Calculated properties

transition-state theory on optB88-vdW//r2SCAN+rVV10 run on Mo(110), with half a layer of O in threefold hollows (2×1), bis(ethylcyclopentadienyl)ruthenium adsorbed, 1.12 nm² cell (remark: not checked against measurements) finished: Arrhenius desorption activation energy of the intact molecule at 250 °C = 1.08 eV, common logarithm of k_des in s⁻¹ for the molecularly adsorbed species leaving intact at 150 °C = 4.5, common logarithm of k_des in s⁻¹ for the molecularly adsorbed species leaving intact at 250 °C = 7.0, common logarithm of k_des in s⁻¹ for the molecularly adsorbed species leaving intact at 350 °C = 8.6, common logarithm of k_des in s⁻¹ for the molecularly adsorbed species leaving intact at 450 °C = 9.8
ωB97M-V//r2SCAN+rVV10 run on amorphous Al2O3 with 7.2 F per nm², reaction Hf(OtBu)4 → Hf(OtBu)3* + OtBu* (Hf(OtBu)4 = tetrakis(tert-butoxo)hafnium), 2.22 nm² cell (remark: r2SCAN+rVV10 missed its lab check on barriers; a higher saddle may lie on the way; an unconfirmed saddle; one patch of a glass that a learned potential made; the slab has a lower form) finished: transition-state level, with the zero of energy at the separated reactants = -2.74 eV
transition-state theory on r2SCAN+rVV10 run on pristine Cu(111), reaction HfCp2Me2 → HfC11H13* + CH3* (HfCp2Me2 = bis(cyclopentadienyl)dimethylhafnium) at a full inhibitor layer of aniline (bound by aniline → C6H6N* + ½ H2; 5.4 per nm²), less one molecule per cell,, 1.48 nm² supercell, gas pressure 10 Pa (remark: not checked against measurements; a surface atom is drawn up, over an unknown barrier; from a constrained structure, not a true saddle; with estimated vibrations) finished: log10 A (s⁻¹), reaction from the adsorbed state, 250 °C = 12.0, log10(k/s⁻¹) from the adsorbed state at 250 °C = -33.6
transition-state theory on r2SCAN+rVV10 run on pristine Ru(0001), reaction HfCp2Me2 → C12H15Hf* + H* (by C-H scission; HfCp2Me2 = bis(cyclopentadienyl)dimethylhafnium) at a full inhibitor layer of 3-hexyne (bound by hexyne → C6H9* + ½ H2; 3.2 per nm²), 1.57 nm² supercell, gas pressure 10 Pa (remark: not checked against measurements; the inhibitors move aside, over an unknown barrier; with estimated vibrations) finished: Arrhenius activation energy at 250 °C, relative to the adsorbed state = 2.48 eV, log10 A (s⁻¹), reaction from the adsorbed state, 250 °C = 10.6, log10(k/s⁻¹) from the adsorbed state at 250 °C = -13.4, log10 of the reverse rate constant in s⁻¹ at 250 °C = 3.0, log10 of the reaction probability per impingement at T = 250 °C = -25.7
optB88-vdW//r2SCAN+rVV10 run on amorphous HfO2 with 6.7 OH/nm², reaction HfCl4 → HfCl3* + Cl* at a full inhibitor layer of methanethiol (bound by MeSH + OH* → CH3S* + H2O; 3.3 per nm²), 1.19 nm² supercell (remark: not checked against measurements; one patch of a glass that a learned potential made) finished: reaction energy from the separated reactants to the adsorbed products = -1.30 eV
r2SCAN+rVV10 run on methyl-terminated amorphous SiO2 with residual OH (2.8 Si-CH3 and 1.4 OH per nm²), a model of SiOCH, reaction O-[C3H9Si]* + Mn(EtCp)2 → O-Mn(EtCp)* + [C3H9Si]EtCp (Mn(EtCp)2 = bis(ethylcyclopentadienyl)manganese) at a full inhibitor layer of (dimethylamino)trimethylsilane (bound by SiMe3(NMe2) + H* → SiC3H9* + C2H7N; 0.7 per nm²), 1.45 nm² supercell (remark: a spectator ligand has slipped on or left its metal; an unconfirmed saddle; one patch of a glass that a learned potential made; the slab may have a lower form) finished: net Bader charge of the reacting C atom at the TS = -0.38 e
r2SCAN+rVV10 run on bare W(110), reaction SiH3(NSi2H6) → SiH3* + NSi2H6* at a full inhibitor layer of butanethiol (bound by BuSH → C4H9S* + ½ H2; 6.1 per nm²), less one molecule per cell,, 1.48 nm² cell (remark: not checked against measurements; other bonds change too; the inhibitors move aside, over an unknown barrier; the reference layer relaxed to a lower form) finished: reaction energy from the separated reactants to the adsorbed products = -2.47 eV
transition-state theory on optB88-vdW//r2SCAN+rVV10 run on OH-covered wurtzite CoO(0001) (5.7 bridging OH/nm²) as a model for the native oxide on Co, reaction MoO2Cl2 → MoO2Cl* + Cl* at a full inhibitor layer of butanethiol (bound by BuSH + OH* → C4H9S* + H2O; 5.7 per nm²), less one molecule per cell,, 1.40 nm² supercell, gas pressure 10 Pa (remark: not checked against measurements; a product has no bond to the surface, and might desorb; a surface atom is drawn up, over an unknown barrier; from a constrained structure, not a true saddle; the product can fall back, so it assumes a further step that takes 1 s; the top may be a constrained point on the way into the layer; this method nearly closes the oxide's gap; with estimated vibrations) finished: log₁₀ of the net reaction rate per surface site (s⁻¹) at 250 °C, side reactions ignored = -2.4, log₁₀ of the net reaction rate per surface site (s⁻¹) at 400 °C, side reactions ignored = -4.7, log₁₀ of the net reaction rate per surface site (s⁻¹) at 550 °C, side reactions ignored = -6.2
transition-state theory on HSE06-D3(BJ)//r2SCAN+rVV10 run on amorphous Si3N4 with 4.3×10¹⁴ cm⁻² NH2 and 4.3×10¹⁴ cm⁻² NH, reaction C11H19O2* + H2O → Hthd + OH* at a full inhibitor layer of 2,2,6,6-tetramethyl-3,5-heptanedione (enol) (bound by Hthd + NH2* → C11H19O2* + NH3; 1.7 per nm²), 1.16 nm² supercell, gas pressure 10 Pa (remark: r2SCAN+rVV10 missed its lab check on layers' densities and losses; its edge-sharing tetrahedra may be unusually reactive; one patch of a glass that a learned potential made; the slab has a lower form) finished: log10 of the reaction probability per impingement at T = 250 °C = -11.3
transition-state theory on optB88-vdW//r2SCAN+rVV10 run on 2×1 reconstruction of Si(100) with one NH2 and one H coadsorbed on each dimer and NH2 at the same end of every dimer in a row, reaction N-H* + Ru(EtCp)2 → N-Ru(EtCp)* + EtCpH (Ru(EtCp)2 = bis(ethylcyclopentadienyl)ruthenium) at a full inhibitor layer of butanethiol (bound by BuSH + NH2* → C4H9S* + NH3; 3.4 per nm²), less one molecule per cell,, 1.18 nm² supercell, gas pressure 10 Pa (remark: not checked against measurements; crowded by its periodic images; with estimated vibrations) finished: log10(k/s⁻¹) from the adsorbed state at 250 °C = -20.6
r2SCAN+rVV10 run on clean TiN(100), reaction C6H9* + H2 → BuCCH + H* at a full inhibitor layer of 1-hexyne (bound by BuCCH → C6H9* + ½ H2; 5.6 per nm²), 1.78 nm² supercell finished: net Bader charge of the reacting Ti atom at the TS = 1.96 e, net Bader charge of the reacting C atom at the TS = -0.07 e
optB88-vdW//r2SCAN+rVV10 run on Mo native oxide, modeled as a-MoO3 with 4.1 OH/nm², reaction Ru(tmm)(CO)3 → Ru(tmm)(CO)2* + CO (Ru(tmm)(CO)3 = tricarbonyl(trimethylenemethane)ruthenium) at a full inhibitor layer of 3-hexyne (bound by hexyne + H* → C6H11*; 2.7 per nm²), 1.46 nm² supercell (remark: not checked against measurements; an unconfirmed saddle; one patch of a glass that a learned potential made) finished: ETS(inhibited) − ETS(uninhibited), each at its best site = 0.68 eV